NbAg2 [P6/mmm], at p = 12 GPa by PET-OMAD-S (machine-learned potential) => volume 15.6 Å³/atom
TaMo2Cu6Al3 [Cmmm] by r2SCAN meta-GGA => mean distance from Mo to its 12 nearest neighbours 2.736 Å
ScAgGa [Imm2] by r2SCAN meta-GGA => density of states within about 0.4 eV of the Fermi level 0.501 states/eV per atom
TiGeSi [C2/m] by SCAN => calculated band gap 0.00 eV